With GGA-PBEsol, we obtain for pirquitasite (AZTS) (I-4, tetragonal) (remark: doubtful) a calculated maximum gap around the Fermi energy of 0.476 eV.

Calculations on Cs2CuAuCl2Br4 (I4/mmm, tetragonal) with DD-RSH-CAM yield a calculated maximum gap around the Fermi energy of 2.210 eV and a calculated E_LUMO − E_HOMO of 1.236 eV.

With DD-r2SCANH, we obtain for MgVO3 (Cmcm, orthorhombic) (remark: doubtful) a calculated maximum gap around the Fermi energy of 5.560 eV.

Calculations on a neutral F interstitial defect (F_i) in SnSiO4 (Cmmm, orthorhombic) (supercell size: 24 atoms) with HSE yield a calculated maximum gap around the Fermi energy of 3.241 eV, a calculated E_LUMO − E_HOMO of 3.241 eV, a total magnetic moment per cell of 1 Bohr magnetons and a largest single-site spin moment (m_max) of 0.695 Bohr magnetons.